First-principles data

With optB86b-vdW on r2SCAN geometries, we obtain for Hf solute in cubic ScAl in Pm-3m (rich limits set by the pure elements or spontaneous vacancies, ignoring other compounds) (remark: the same calculation in r2SCAN missed its lab check; this route is in doubt) an equilibrium activation energy of diffusion by Sc vacancies, from its most stable site (Sc-rich) of 3.40 eV and an equilibrium activation energy of diffusion by Sc vacancies, from its most stable site (Al-rich) of 1.83 eV.